First-principles data

- Y2SiCl2 in R-3m, No. 166: r2SCAN+rVV10 calculated density 3.52 g/cm³, E_compound − E_competing phases -16 meV/atom, cohesive energy E_c 5.09 eV atom⁻¹
- TlZr2Mg in P4/mmm, No. 123: r²SCAN calculated density 7.78 g/cm³, cohesive energy E_c 3.92 eV atom⁻¹, D(E_F) 0.83 per eV per atom
- RuFeCu2S4 in I-42m, No. 121: r²SCAN calculated density 4.81 g/cm³, E_compound − E_competing phases 179 meV/atom, cohesive energy E_c 4.18 eV atom⁻¹, D(E_F) 0.40 per eV per atom
- Cu2K6O5 in C2/m, No. 12: r²SCAN calculated density 2.93 g/cm³, E_compound − E_competing phases 54 meV/atom, cohesive energy E_c 3.24 eV atom⁻¹
- Rb2MnF5 in P4/mmm: r2SCAN+U calculated density 3.52 g/cm³, E_compound − E_competing phases -21 meV/atom
- IrOsMo in Ama2, No. 40: r²SCAN calculated density 18.23 g/cm³, E_compound − E_competing phases 72 meV/atom, cohesive energy E_c 7.11 eV atom⁻¹, D(E_F) 0.73 per eV per atom
- Cs2BaO4 in Fddd, No. 70: r²SCAN calculated density 4.32 g/cm³, cohesive energy E_c 3.65 eV atom⁻¹
- WVFeO7 in R3, No. 146: r2SCAN+U calculated density 3.80 g/cm³, E_compound − E_competing phases 40 meV/atom